PBEsol gives a two-dimensional (2D) nanosheet of Cr4S3OBr4 (in-plane ε_xx = ε_yy = +1%) (remark: doubtful) an electron affinity of 5.3 eV.
r²SCAN+D3(BJ) gives a sheet of Cd2ZnCl6 (+1.2% biaxial strain in its plane) an electron affinity of 3.2 eV.
HSE06@PBE gives a two-dimensional (2D) nanosheet of Pt3SeS5 (in-plane ε_xx = ε_yy = +1.5%) (remark: doubtful) an electron affinity of 4.5 eV.
HSE06@PBE predicts that a sheet of SbAsN2 (+1.5% biaxial strain in its plane) has an electron affinity of 2.8 eV.